Simulation summary

HSE06 gives Li on Ga's site next to Sc on Ga's site in wurtzite GaN [P63mc] (charge 0, spin 1, about Cs symmetry, nucleus: Ga with 4 N at 1.93 to 1.95 Å, 1.95 Å from the atom with the most spin, mean of 2 alike) an e²qQ/h for ⁶⁹Ga of 13.8 MHz, a η_Q of 0.23, a net unpaired spin inside the atomic Voronoi polyhedron of -0.006 electrons, an atomic s spin population ρ_s (PAW sphere) of -0.006 electrons, a p-orbital spin population in the atom's PAW sphere of -0.011 electrons and a d-orbital spin population in the atom's PAW sphere of 0.009 electrons.